RPBE on rescaled r2SCAN geometries gives the Si-Cl pair (Si on Mo's site and Cl on Mo's site) in Mo (Im-3m) (108-site supercell, 4.79 Å apart, on lattice sites 4.46 Å apart, sharing no host neighbours) (remark: the same calculation in r2SCAN missed its lab check on indium's pairs in Cu and Ag; may not be converged with the k-mesh) a pair binding energy (positive when binding is favorable) of -0.016 eV. rev-vdW-DF2 on r2SCAN+rVV10 geometries gives single yttrium adatom on suspended monolayer SnS$_{2}$ (1T polytype) without defects (remark: the same calculation in r2SCAN+rVV10 missed its lab check; may not be converged; a lower state that displaces an atom of the sheet isn't counted) a binding energy at the most stable site, relative to the free atom (positive = bound) of 6.02 eV. r²SCAN gives the Mo-Ti pair (Mo on Cu's site and Ti on Cu's site) in Cu (Fm-3m) (108-site supercell, 4.41 Å apart, on lattice sites 4.37 Å apart, sharing 2 host neighbours) (remark: this method missed its lab check on indium's pairs in Cu and Ag; the interaction reaches far, so further shells and periodic images may matter) a pair binding energy (positive when binding is favorable) of 0.178 eV. RPBE-D3(0) on r2SCAN+rVV10 geometries predicts that one Cl atom on free-standing graphene with a single C vacancy whose 3 rim atoms are replaced by N (remark: barely checked against measurements) has a binding energy at the most stable site (relative to the free atom, positive if bound) of 1.32 eV, a deepest-site binding energy relative to ½ Cl$_{2}$ (negative if favourable) of -0.02 eV and a deepest-site energy with respect to the adsorbed atom on the undefected layer of -0.33 eV. RPBE-D3(0) on r2SCAN+rVV10 geometries gives one S atom on free-standing monolayer h-BN with a four-atom hole (one N and its three neighbours) whose 6 rim atoms each carry one H (remark: barely checked against measurements) a binding energy at the most stable site (relative to the free atom, positive if bound) of 1.12 eV and a deepest-site energy with respect to the adsorbed atom on the undefected layer of -0.40 eV. r2SCAN+rVV10 predicts that lone scandium adatom on suspended monolayer 1H-MoSe$_{2}$ with one oxygen dopant replacing an Se atom of the upper face (remark: this method missed its lab check) has a binding energy at the most stable site, relative to the free atom (positive = bound) of 3.74 eV, a relative energy of the permeation transition state (reference: isolated atom) of -0.96 eV, an energy at the most stable site relative to bulk Sc of 0.45 eV, a formation energy of the pass-through transition state, referenced to bulk Sc of 3.24 eV, an energy change from an adatom on the pristine sheet to the most stable site of -1.74 eV and a saddle-point energy for permeation through the sheet, relative to an adatom on the pristine sheet of 1.05 eV. rev-vdW-DF2 on r2SCAN+rVV10 geometries predicts that single P atom on free-standing 1L h-BN with a one-ring hexavacancy (remark: barely checked against measurements) has a binding energy at the most stable site (relative to the free atom, positive if bound) of 5.66 eV and a deepest-site energy with respect to the adsorbed atom on the undefected layer of -5.50 eV. HSE06+rVV10 on r2SCAN+rVV10 geometries predicts that Hf/1H-WSe$_{2}$ free-standing monolayer with two adjacent top-face Se monovacancies (one Hf atom) (remark: the same calculation in r2SCAN+rVV10 missed its lab check) has a binding energy at the most stable site, relative to the free atom (positive = bound) of 6.91 eV, a relative energy of the permeation transition state (reference: isolated atom) of -2.20 eV, an energy change from an adatom on the pristine sheet to the most stable site of -5.26 eV and a saddle-point energy for permeation through the sheet, relative to an adatom on the pristine sheet of -0.55 eV. r²SCAN gives the B-H pair (interstitial B and interstitial H) in Ru (P63/mmc) (96-site supercell, 2.33 Å apart, sharing 3 host neighbours, B beside 6 Ru, H beside 6 Ru) (remark: not checked against measurements) a pair binding energy (positive when binding is favorable) of -0.083 eV. r2SCAN+rVV10 predicts that one Nb atom on a substrate-free 1T-HfS$_{2}$ single layer with an isolated S vacancy in the upper atomic plane of S (remark: this method missed its lab check) has a binding energy at the most stable site, relative to the free atom (positive = bound) of 5.07 eV, a relative energy of the permeation transition state (reference: isolated atom) of -2.31 eV, an energy at the most stable site relative to bulk Nb of 1.70 eV, a formation energy of the pass-through transition state, referenced to bulk Nb of 4.45 eV, an energy change from an adatom on the pristine sheet to the most stable site of -0.62 eV and a saddle-point energy for permeation through the sheet, relative to an adatom on the pristine sheet of 2.13 eV. r²SCAN predicts that the C-H pair (interstitial C and interstitial H) in RuAl (Pm-3m) (CsCl type structure, 108-site supercell) (remark: not checked against measurements) has a binding energy of the lowest-energy configuration found (positive = attractive) of 0.010 eV. RPBE on rescaled r2SCAN geometries predicts that the Al_W + O_i defect complex in W (Im-3m) (supercell of 108 sites, pair distance 4.78 Å, 1 shared host neighbour, O with 4 neighbouring W) (remark: not checked against measurements; the interaction reaches far, so further shells and periodic images may matter) has a pair binding energy (positive when binding is favorable) of 0.192 eV. r2SCAN+rVV10 on rev-vdW-DF2 geometries gives single Sr atom on freestanding 1H-NbS$_{2}$ monolayer with an S divacancy formed by removing the top and bottom S atoms of one column (remark: this method missed its lab check; noisy, as this method makes the sheet falsely magnetic; a lower state that displaces an atom of the sheet isn't counted; a site away from the opening is lower) a binding energy at the most stable site, relative to the free atom (positive = bound) of 5.18 eV and an energy change from an adatom on the pristine sheet to the most stable site of 0.14 eV. rev-vdW-DF2 on r2SCAN+rVV10 geometries predicts that one Zn atom on free-standing monolayer 1H-WSe2 with a vacancy of one W and three of its Se neighbours (cut from the upper face) (remark: the same calculation in r2SCAN+rVV10 missed its lab check) has a binding energy at the most stable site, relative to the free atom (positive = bound) of 1.29 eV, a relative energy of the permeation transition state (reference: isolated atom) of -0.93 eV, an energy change from an adatom on the pristine sheet to the most stable site of -1.15 eV and a saddle-point energy for permeation through the sheet, relative to an adatom on the pristine sheet of -0.79 eV. HSE06+rVV10 on r2SCAN+rVV10 geometries predicts that free-standing defect-free H-phase WSe$_{2}$ monolayer with one Na adatom, at 6% biaxial tensile strain (remark: the same calculation in r2SCAN+rVV10 missed its lab check) has a binding energy at the most stable site, relative to the free atom (positive = bound) of 1.70 eV and a relative energy of the permeation transition state (reference: isolated atom) of 0.90 eV.